1. HfCoNi in P4̄m2, 2 + 2 superlattice: optB88-vdW density of states N(E) averaged over approximately EF ± 0.4 eV 1.079 states/eV per atom, DOS spin polarization near EF -7.68 %, highest spin magnetic moment among all atomic sites 0.201 μB
2. Ta₂TiCN₂ in Pm: AM05 density of states N(E) averaged over approximately EF ± 0.4 eV 0.415 states/eV per atom